First-principles data

[r2SCAN ΔSCF on r2SCAN+rVV10 geometries] Ru(0001) with a quarter monolayer of atomic oxygen adsorbed at hcp hollows in a (2×2) arrangement, surface Ru atom (bonded to 9 Ru, and to C of the adsorbate; 1.1 Å below the adsorbate-free surface's top heavy atom) beside reacted CF (split into CO (with O from the slab, on Ru) and F (on Ru)), coverage 0.99 × 10¹⁴ cm⁻² (remark: its lab check passed, but had no case like this; other products may be lower): Ru 3d5/2 core-electron binding energy (CEBE) from EF on a scale anchored to one measured line = 279.84 eV, Ru 3d5/2 chemical shift referenced to the substrate's own Ru 3d5/2 line = -0.16 eV, Ru 3d5/2 core-level shift excluding final-state screening, relative to the same line of the substrate = -0.32 eV, screening component of the substrate-referenced ruthenium 3d5/2 binding-energy shift = 0.16 eV